Task: estimate the RPBE result for interstitial O at the Σ5 (310)[001] symmetric tilt grain boundary in L12 Al3Sc (0.95 solute atoms per nm²) (remark: not checked against measurements).
Answer: segregation energy relative to the equivalent site in bulk Al3Sc (negative if bound), most stable site -0.80 eV